Simulation summary

monoclinic Cd₂SnGeP₃As (Pc, no. 7) by MACE-MPA-0 (machine-learned potential) => volume 25.8 Å³/atom
BaMg2LaNi (P4/mmm) by r2SCAN => volume 29.4 Å³/atom
tetragonal CoNi₅Cu₄ (P4/mmm, no. 123) by PBEsol => volume 10.7 Å³/atom
tetragonal ZrSnSe₂S₂ (P4̄, no. 81), +2.4% (110) biaxial strain by vdW-DF-C09 => volume 28.2 Å³/atom
orthorhombic MgZn₃Se₃Te (Amm2, no. 38) by PET-OMat-S (machine-learned potential) => volume 25.9 Å³/atom
trigonal CaRhO₆Br (P312, no. 149), -2.4% (0001) biaxial strain by r2SCAN => volume 12.1 Å³/atom
monoclinic Pd₅Ag (C2/m, no. 12), -1% (001) biaxial strain by r2SCAN => volume 15.1 Å³/atom
tetragonal SrCaW₂O₈ (I4̄, no. 82) by HSE06 => volume 14.1 Å³/atom
rhombohedral BaCa₂Zn₂CdIn (R3m, no. 160) by r2SCAN => volume 29.9 Å³/atom
C54 RuAl₂, [010] axis strained uniaxially by +3.6% by HSE06 => volume 14.0 Å³/atom
monoclinic MoReS₄ (P2₁/m, no. 11), external pressure of 2 GPa by rev-vdW-DF2 => volume 17.4 Å³/atom
tetragonal WCu₃Ni₄ (I4/mmm, no. 139) by PBEsol => volume 11.4 Å³/atom